First-principles data

With r²SCAN, we obtain for In2Se (space group P63/mmc) a magnetization M of 0.0 μB per atom. Calculations on BiAlSe3 (space group Ama2) with an optimally tuned hybrid (PBE-based, with a spin-orbit correction) yield a calculated difference between the minimum direct gap and the fundamental gap with the optimally tuned hybrid functional of 0.27 eV. Calculations on Pd3AsS5 (space group P21/c) with r²SCAN yield a magnetization M of 0.0 μB per atom. With r2SCAN+rVV10, we obtain for W3TeS5 (space group Cmc2_1) a volume per atom of 20 A^3/atom. Calculations on the (001) surface of Cr8Ni3Zn (space group C2/m) with r²SCAN yield a γ_surf of 1.9 J/m2. Calculations on Pt14IrMoS16 (space group Cm) with HSE yield a calculated bandgap of 1.3 eV. Calculations on In2Ti3N4 (space group P-3m1) with DFT-LDA yield a volume per atom of 12 A^3/atom. With r2SCAN+rVV10, we obtain for LaO (space group P-3m1) a D_calc of 6.97 g/cm3, a formation energy with respect to competing phases of 74 meV atom⁻¹, an E_coh of 6.60 eV per atom and a DOS at the Fermi level of 0.28 per eV per atom. With r2SCAN+rVV10, we obtain for K2SbOF5 (space group P3_1) a bulk modulus B_0 of 33 GPa. Calculations on La8Ga16O35Te (space group Cm) with r2SCANh yield an E_form of -2.5 eV per atom. Calculations on YMnGe (space group P-62m) with r²SCAN yield a D_calc of 5.99 g/cm3, a formation energy with respect to competing phases of 31 meV atom⁻¹, an E_coh of 4.43 eV per atom and a DOS at the Fermi level of 0.56 per eV per atom. Calculations on ScNi3 (space group P6_3/mmc) with r²SCAN yield an E_form of -0.3 eV per atom.